Hf6CrPb2 in P-62m; PET-OMat-S (machine-learned potential); incompressibility 98 GPa